[PBEsol] InGaO3 [R-3], (0001) surface, 14.1 Å film: electron affinity = 4.46 eV
[HSE06] Sn5GeS3Se3, sheet (remark: doubtful: it includes the strain energy of another functional's geometry): energy of mixing from Sn2SSe and Ge2SSe as such sheets = -4.346 meV/atom
[r2SCAN] Ga6InAlSb6As2 [Imm2]: volume = 28.2 Å³/atom
[LDA] Ru5Si3 [Pbam]: formation energy = -0.47 eV/atom
[PBE] rutile MgF2 (remark: doubtful: it includes the strain energy of another functional's geometry): formation energy = -3.52 eV/atom [experiment: formation enthalpy -263.5 kcal/mol (single crystal, 298 K)]
[PBEsol] RuMo(11-20) surface [P-6m2], t_film = 8.2 Å: mean distance to the nearest neighbour = 2.569 Å, distance between the film's outermost nuclei = 6.593 Å, shortest distance between two atoms = 2.533 Å
[PBE] TiMo [Cmmm]: formation energy = -0.08 eV/atom
[PBE+rVV10L] FeCo, (100)-oriented film, thickness ≈ 8 Å: magnetic moment = 2.25 μB/atom
[LDA] InYTe2Cl2 [Pc] (remark: doubtful: it includes the strain energy of another functional's geometry): formation energy = -1.34 eV/atom
[PBE+D3(BJ)] ε-InAu3(100) surface, t_film = 9.6 Å: work function = 4.80 eV
[HSE06] ScSbSeTe2, sheet: electron affinity = 3.99 eV
[PBEsol] Si-III, neutral Si vacancy, relative to the pure elements, supercell of 32 atoms (remark: doubtful: it includes the strain energy of another functional's geometry): formation energy = 2.02 eV [experiment: Si (Fd-3m): vacancy formation energy 3.6 eV (error 0.2 eV)]
[r2SCAN] beta-Si3N4(0001) surface, t_film = 7.3 Å (remark: doubtful: it includes the strain energy of another functional's geometry): surface energy = 3.01 J/m2 [experiment: Si3N4 (phase not stated): mean surface energy 1.8 J/m² (clean powder surface)]
[r2SCAN] AlInN2 [I-42d], neutral Al on the In site, relative to the pure elements, supercell of 32 atoms: formation energy = -2.48 eV
[RPBE] t-HfO2(100) surface, t_film = 7.1 Å (remark: doubtful: it includes the strain energy of another functional's geometry): surface energy = 0.72 J/m2
[LDA] PtZrGe2 [Pmma]: density = 10.69 g/cm³, mean distance to the nearest neighbour = 2.637 Å, lattice constant a = 7.512 Å, lattice constant b = 3.710 Å, lattice constant c = 4.811 Å, mean distance from Ge to its 8 nearest neighbours = 2.722 Å
[HSEsol] TiCdCl6 [C2], 2D form, 2-layer stack: calculated smallest direct gap = 3.288 eV
[LDA] ReSTe(001) surface [F-43m], t_film = 10.2 Å: work function = 4.75 eV
[PBE+D3] zinc-blende GaP [F-43m], (110) surface, 5.8 Å film: electron affinity = 4.78 eV [experiment: electron affinity 3.45 eV (single crystal, (110) face, cleaved surface, approximate preliminary value, photoemission)]
[AM05] rutile GeO2(110) surface [P42/mnm], t_film = 15.7 Å: calculated band gap = 1.29 eV [experiment: bulk GeO2 (rutile, P42/mnm): band gap 4.68 eV]
[r2SCAN+D4] InGaS2 [R3m], sheet, 2 layers: calculated smallest direct gap = 1.930 eV
[PBEsol] B1 AlAs: lattice constant a = 5.254 Å, density = 4.666 g/cm³, mean distance to the nearest neighbour = 2.627 Å, mean distance from As to its 6 nearest neighbours = 2.627 Å [experiment: AlAs (F-43m): density 3.79 g/cm³ (298 K)]
[PET-OMat-S (machine-learned potential)] La2CoNi7Zn2 [P-6m2]: elastic constant C44 = 54.03 GPa, highest zone-centre vibration of the computed cell = 299.6 cm⁻¹, energy of mixing from LaNi4Zn and LaCo4Zn in the P-6m2 structure = 8.383 meV/atom, Poisson's ratio (Hill average) = 0.309, longitudinal speed of sound in a polycrystal = 4.846 km/s, transverse speed of sound in a polycrystal = 2.546 km/s
[PET-OMat-S (machine-learned potential)] Na5Cl4Br [R-3m]: volume = 24.0 Å³/atom
[PBEsol] Ru2WN3 [P3m1], neutral W vacancy (site 2 of 2), 48-atom cell, from the pure elements: formation energy = 2.18 eV
[PET-OMat-S+D3(BJ) (machine-learned potential)] Te(0001) surface [P3121], t_film = 8.0 Å: surface energy = 0.72 J/m2
[PET-OMAD-S (machine-learned potential)] GaAl3Sb4 [P-43m]: transverse speed of sound in a polycrystal = 2.503 km/s, elastic Debye temperature = 269.2 K
[PBE+D3(BJ)] 3R-MoSe2, 2D form, 1L nanosheet (remark: doubtful): electron effective mass = 0.57 m_e
[PBEsol] ScInO3 [C2/m]: formation energy = -2.58 eV/atom
[PET-OMat-S (machine-learned potential)] CoRuSi2 [P21]: bulk modulus = 204 GPa
[PBE] K2NiF4-type AgCs2F4 [I4/mmm]: formation energy = -2.08 eV/atom
[LDA] AlMg, (11-20)-oriented film, ~9 Å slab cut parallel to {110} of the cubic parent structure, with In occupying the outermost Mg sites (remark: doubtful): density of states within about 0.2 eV of the Fermi level = 0.325 states/eV per atom